Calculated properties

Crystal	Symmetry	Theory	Result
LaCuAsO	P4/nmm	r²SCAN	imaginary part of the interband dielectric function at 0.5 eV 18; imaginary part of the interband dielectric function at 0.75 eV 3.5; imaginary part of the interband dielectric function at 1 eV 0.50; imaginary part of the interband dielectric function at 1.25 eV 0.42; imaginary part of the interband dielectric function at 1.5 eV 0.49; imaginary part of the interband dielectric function at 2 eV 1.0
C12H28N2O4Pd	P-1, No. 2	r2SCAN+rVV10 shifted to the HSE06 gap	refractive index n at 25° from [100] (λ = 589 nm) 1.53; principal refractive index at 589 nm (axis inclined 25° to c) 1.63; n(589 nm) at 24° from the b axis 1.67
RbCoNpN3	P-1, No. 2	r2SCAN shifted to the HSE06 gap	long-wavelength index of refraction 3.54; ε_∞ 12.5; real part of the complex refractive index at 589 nm 2.77; long-wavelength Δn 2.466; optical anisotropy Δn (589 nm) 1.414; absorption threshold for vertical transitions at α = 1 μm⁻¹ 1.04 eV
La3CoIn3Sn2	P-62m, No. 189	r²SCAN	Sn 5p PDOS per atom integrated over occupied states 2.8; tin 5p band centre (filled states only, Fermi level at zero) -2.16 eV
C4H6HgN8	I41/a, No. 88	r2SCAN+rVV10	average atomic basin volume of mercury from Bader analysis 23.6 Å3; average atomic basin volume of carbon from Bader analysis 8.3 Å3; average atomic basin volume of nitrogen from Bader analysis 13.4 Å3; average atomic basin volume of hydrogen from Bader analysis 6.5 Å3
In2Ga3As3S3	Pmm2	r2SCAN + SOC	spin splitting ΔE_VB 0.00 meV; linear-in-k valence-band spin-splitting parameter 0.14 eV Å; conduction-band spin splitting Δ_c 0.00 meV
Sr2PdPtSn4	Amm2, No. 38	r²SCAN	mean imaginary part of the interband dielectric function from 800 to 2500 nm 20
WMoPt3	C2/m, No. 12	r²SCAN	imaginary part of the interband dielectric function at 3 eV 24; imaginary part of the interband dielectric function at 5 eV 11
Sr2Ir2Al	C2/c	r²SCAN	EFG V_zz (Sr) 9.58 ×10²¹ V/m²; Sr quadrupolar asymmetry parameter η_Q 0.86; modulus of the strontium nuclear quadrupole coupling e²Qq/h 70.7 MHz; highest-frequency Sr NQR line 11.0 MHz; EFG V_zz (Al) -3.07 ×10²¹ V/m²; Al quadrupolar asymmetry parameter η_Q 0.72
CsPOS2	Immm, No. 71	r2SCAN+rVV10	modulus of the sulfur nuclear quadrupole coupling e²Qq/h 29.8 MHz; highest-frequency S NQR line 15.1 MHz
Na2MnScTe4	P2/m, No. 10	r2SCAN+rVV10	EFG V_zz (Mn) 0.70 ×10²¹ V/m²; Mn quadrupolar asymmetry parameter η_Q 0.15; modulus of the manganese nuclear quadrupole coupling e²Qq/h 5.56 MHz; highest-frequency Mn NQR line 1.66 MHz; EFG V_zz (Sc) 0.53 ×10²¹ V/m²; Sc quadrupolar asymmetry parameter η_Q 0.50
Ga5P3Te2S	Pmm2, No. 25	r²SCAN	effective mass of holes in the a direction 0.22 m₀; m*_h,∥c 0.83 m₀; hole effective mass along the b axis 45 m₀
DyNiIn	P-62m	r²SCAN	EFG V_zz (In) -3.85 ×10²¹ V/m²; In quadrupolar asymmetry parameter η_Q 0.40; modulus of the indium nuclear quadrupole coupling e²Qq/h 71.8 MHz; highest-frequency In NQR line 11.8 MHz
TiRh8	I4/mmm, No. 139	r²SCAN	bulk modulus B 265 GPa
Li2Cu2NpSe4	C2/m, No. 12	HSE	calculated E_gap 1.2 eV
BaLa2RuO7	P21/c, No. 14	r²SCAN	nearest-neighbour bond length d(Ru–O) 1.87 angstrom; nearest-neighbour bond length d(La–O) 2.36 angstrom; nearest-neighbour bond length d(Ba–O) 2.66 angstrom
TiPtGa	Cm, No. 8	r²SCAN	volume 17 Å3/atom
Ba2ZnBiSb	Cmc21, No. 36	r2SCAN+rVV10	E_hull 60 meV/atom; cohesive energy E_c 3.24 eV atom⁻¹; mass density 6.06 g/cm3; ΔE_f with SOC -0.941 eV atom⁻¹
Y3Mg3Pt2Cu	P-62m	r²SCAN	mean Bader charge on yttrium atoms 1.62 e; mean Bader charge on magnesium atoms 1.35 e; mean Bader charge on platinum atoms -2.92 e; mean Bader charge on copper atoms -3.05 e
Ga4GeSb2Te	I-42m, No. 121	r2SCAN+rVV10	average atomic basin volume of gallium from Bader analysis 20.2 Å3; average atomic basin volume of germanium from Bader analysis 26.7 Å3; average atomic basin volume of antimony from Bader analysis 35.9 Å3; average atomic basin volume of tellurium from Bader analysis 39.2 Å3
SrMg2Ga2N4	Cm	r²SCAN	44 component of the elastic stiffness tensor in Voigt notation 68.7 GPa; 55 component of the elastic stiffness tensor in Voigt notation 95.3 GPa; 66 component of the elastic stiffness tensor in Voigt notation 71.3 GPa; 15 component of the elastic stiffness tensor in Voigt notation -6.7 GPa; 25 component of the elastic stiffness tensor in Voigt notation -0.1 GPa; 35 component of the elastic stiffness tensor in Voigt notation 2.2 GPa
SrYAgBr6	P-31c, No. 163	r2SCAN+rVV10	CBM effective mass 2.90 m₀
Sc4P3Te	P63/mmc	r²SCAN	spectral width of the hyperbolic regime 0.24 eV; mean imaginary part of the interband dielectric function from 800 to 2500 nm 16
SrAu5Sb2	Immm, No. 71	r²SCAN	mass density 11.8 g/cm3
ScRuSn	Cmcm, No. 63	r²SCAN	EFG V_zz (Sc) 1.07 ×10²¹ V/m²; Sc quadrupolar asymmetry parameter η_Q 0.47; modulus of the scandium nuclear quadrupole coupling e²Qq/h 5.71 MHz; highest-frequency Sc NQR line 1.20 MHz; EFG V_zz (Ru) 2.37 ×10²¹ V/m²; Ru quadrupolar asymmetry parameter η_Q 0.23
LaZnFeTiO6	Pc, No. 7	r2SCAN+U	Fe 3d PDOS per atom integrated over occupied states 5.7; centre of gravity of the occupied Fe 3d states with respect to the top of the valence band -5.49 eV; Ti 3d PDOS per atom integrated over occupied states 1.9; centre of gravity of the occupied Ti 3d states with respect to the top of the valence band -3.09 eV; O 2p PDOS per atom integrated over occupied states 5.0; centre of gravity of the occupied O 2p states with respect to the top of the valence band -2.36 eV
YMg2P2	P-3m1, No. 164	r²SCAN	nearest-neighbour bond length d(Mg–P) 2.53 angstrom; nearest-neighbour bond length d(Y–P) 2.94 angstrom
HgCdSe2	Cm, No. 8	r2SCAN+rVV10 shifted to the HSE06 gap	long-wavelength index of refraction 2.88; ε_∞ 8.29; real part of the complex refractive index at 589 nm 2.80; long-wavelength Δn 0.035; optical anisotropy Δn (589 nm) 0.021; absorption threshold for vertical transitions at α = 1 μm⁻¹ 0.71 eV
CeMnSi	P4/nmm, No. 129	r²SCAN	bulk modulus B 62 GPa
Na2Cd(PO4)F	Pnma, No. 62	r²SCAN	EFG V_zz (P) 0.61 ×10²¹ V/m²; P quadrupolar asymmetry parameter η_Q 0.09; EFG V_zz (F) 5.84 ×10²¹ V/m²; F quadrupolar asymmetry parameter η_Q 0.31
YScSbSe	R3m	r2SCAN+rVV10	mean Bader charge on yttrium atoms 1.59 e; mean Bader charge on scandium atoms 1.60 e; mean Bader charge on antimony atoms -1.63 e; mean Bader charge on selenium atoms -1.56 e
Hf3Zr3RhBi2	P-62m, No. 189	r²SCAN	modulus of elasticity in shear 64.1 GPa; E-modulus 163 GPa; Poisson's ratio ν 0.27; mass density 11.1 g/cm3; K 119 GPa; universal anisotropy index (5G_V/G_R + K_V/K_R − 6) 0.18